First-principles data

A substitutional Ni impurity at the Pd site (NiPd) in Pd2AgSn in Fm-3m (doped with 6.25% nickel) was studied in PBEsol, where its electronic DOS in a window of about ±0.4 eV centered on the Fermi energy equals 0.384 states/eV per atom.